compound	space group	case	functional	remark	result
monoclinic FePdAs₂Se₂	P2₁, No. 4	at 7.5 GPa	DFT (PBEsol)	-	longest Fe–neighbour distance in the first coordination sphere 2.348 angstrom; dilatation ΔV/V -4.812 %
Fe2Co3Ni3	Pmmm	-1.2% uniaxial strain along [100]	DFT (PBE)	-	longest Fe–neighbour distance in the first coordination sphere 2.523 angstrom; average strain perpendicular to the loading direction 0.496 %
orthorhombic FeCoB	Ima2, No. 46	-	DFT (PBE)	-	longest Fe–neighbour distance in the first coordination sphere 2.696 angstrom
FeCoB2	Pmn21	-	DFT (PBE)	-	longest Fe–neighbour distance in the first coordination sphere 2.157 angstrom
orthorhombic CsFeS₂	Immm, No. 71	(001) biaxial strain, ε = -3%	DFT (PBE)	-	longest Fe–neighbour distance in the first coordination sphere 2.212 angstrom; strain component in the direction normal to (001) 2.529 %
orthorhombic Mn₂Fe₃	Fmmm, No. 69	(001) biaxial strain, ε = -2.4%	DFT (PBEsol)	-	longest Fe–neighbour distance in the first coordination sphere 2.429 angstrom; strain component in the direction normal to (001) 1.672 %
MgFeF4	Cmmm	-0.75% uniaxial strain along [001]	DFT (PBEsol)	-	longest Fe–neighbour distance in the first coordination sphere 2.084 angstrom; average strain perpendicular to the loading direction 0.254 %
monoclinic FeCoNi₂	Cm, No. 8	(001) biaxial strain, ε = +2%	DFT-LDA	-	longest Fe–neighbour distance in the first coordination sphere 2.510 angstrom; strain component in the direction normal to (001) -1.940 %
orthorhombic Fe₂Co₂PtNi	Amm2, No. 38	-	DFT (PBEsol)	-	longest Fe–neighbour distance in the first coordination sphere 2.577 angstrom
orthorhombic FeB₄	Pnnm, No. 58	(100) biaxial strain, ε = -2.4%	DFT (PBEsol)	-	longest Fe–neighbour distance in the first coordination sphere 2.252 angstrom; strain component in the direction normal to (100) 2.211 %
orthorhombic Cu₂FeSnS₄	Fmm2, No. 42	(001) biaxial strain, ε = +1.5%	DFT (PBE)	-	longest Fe–neighbour distance in the first coordination sphere 2.300 angstrom; strain component in the direction normal to (001) -1.882 %
orthorhombic Fe₃NiB₂	Fmm2, No. 42	(001) biaxial strain, ε = +1%	DFT-LDA	-	longest Fe–neighbour distance in the first coordination sphere 2.637 angstrom; strain component in the direction normal to (001) -1.006 %
orthorhombic Fe₈Co₅Pd₃	Cmm2, No. 35	(001) biaxial strain, ε = -1.5%	DFT (PBE)	-	longest Fe–neighbour distance in the first coordination sphere 3.062 angstrom; strain component in the direction normal to (001) 1.519 %
orthorhombic FeCo₃	Pmm2, No. 25	(010) biaxial strain, ε = -3%	DFT (PBE)	-	longest Fe–neighbour distance in the first coordination sphere 2.528 angstrom; strain component in the direction normal to (010) 1.857 %
orthorhombic BaFe₂S₃	Cmcm, No. 63	-0.75% strain applied along the [100] axis	DFT (PBE)	doubtful	longest Fe–neighbour distance in the first coordination sphere 2.174 angstrom; average strain perpendicular to the loading direction 0.218 %
monoclinic FeCoPt	C2/m, No. 12	(100) biaxial strain, ε = +1%	DFT (PBEsol)	-	longest Fe–neighbour distance in the first coordination sphere 2.668 angstrom; strain component in the direction normal to (100) -0.824 %
orthorhombic Fe₂OSe	Cmmm, No. 65	(001) biaxial strain, ε = +2%	DFT (PBEsol)	-	longest Fe–neighbour distance in the first coordination sphere 1.959 angstrom; strain component in the direction normal to (001) -3.520 %
orthorhombic FeGeSi	Cmmm, No. 65	(001) biaxial strain, ε = -3%	DFT (PBEsol)	-	longest Fe–neighbour distance in the first coordination sphere 2.528 angstrom; strain component in the direction normal to (001) 1.791 %
MnFeCo2	P2/m	+2.4% biaxial strain in the (010) plane	DFT (PBEsol)	-	longest Fe–neighbour distance in the first coordination sphere 2.489 angstrom; strain component in the direction normal to (010) -1.766 %
CrFeCl4	Cm	+1.2% biaxial strain in the (001) plane	rev-vdW-DF2	-	longest Fe–neighbour distance in the first coordination sphere 2.515 angstrom; strain component in the direction normal to (001) -0.866 %
FeNiB2	P21/m	-0.75% uniaxial strain along [100]	DFT (PBEsol)	-	longest Fe–neighbour distance in the first coordination sphere 2.125 angstrom; average strain perpendicular to the loading direction 0.265 %
monoclinic MnFe₃	C2/m, No. 12	(001) biaxial strain, ε = -1%	DFT (PBE)	doubtful	longest Fe–neighbour distance in the first coordination sphere 2.516 angstrom; strain component in the direction normal to (001) 0.476 %